Formula & Symmetry & Case & Functional & Remark & Result \\
\hline
ordered AlSb₀.₂₅As₀.₇₅ & Amm2 & - & DFT-PBE & - & theoretical direct band gap 0.771 eV \\
wurtzite cadmium oxide & P6₃mc & - & DFT-PBEsol & doubtful & G_VRH 16.16 GPa; modulus of elasticity (Hill average) 46.06 GPa; elastic tensor component C11 136.8 GPa; elastic tensor component C12 105.5 GPa; elastic tensor component C13 90.74 GPa; elastic tensor component C33 103.8 GPa \\
CdHgS2 & P3m1 & - & Stillinger-Weber (force field) & - & volume 25.0 Å³ per atom \\
Ba₈As₄OH₂ & I4/mmm & fixed Ba₈Sb₄OH₂ cell & DFT-PBEsol & - & avg. NN distance r_NN 2.913 Å; mean radius of the first coordination shell around the arsenic site 3.699 Å \\
cubic RbPbI3 & Pm-3m & - & PET-MAD-S 1.6 (machine-learned potential) & - & longitudinal sound speed in the polycrystalline material 2.395 km/s; transverse sound velocity v_t of the polycrystalline aggregate 1.217 km/s; Θ_D (elastic) 109.8 K \\
cadmium tin phosphide (CdSnP₂) & P4̄m2 & under an applied pressure of 2 GPa & MACE-MPA-0 (machine-learned potential) & - & volume 25.6 Å³ per atom \\
ordered Hf₀.₅Zr₀.₅Si₀.₅Ge₀.₅ & Pm & ε_biax = +2% in the (001) plane & DFT-r2SCAN & - & DOS within ~0.2 eV of E_F 0.290 states/eV per atom; energy relative to the unstrained structure 10.60 meV/atom; mean biaxial stress (tension positive) 4.769 GPa \\
In3Al2P5 & R3m & - & GFN1-xTB (tight binding) & - & G_VRH 28.11 GPa; modulus of elasticity (Hill average) 74.10 GPa; elastic tensor component C11 109.6 GPa; elastic tensor component C12 50.02 GPa; elastic tensor component C13 43.25 GPa; elastic tensor component C33 118.3 GPa \\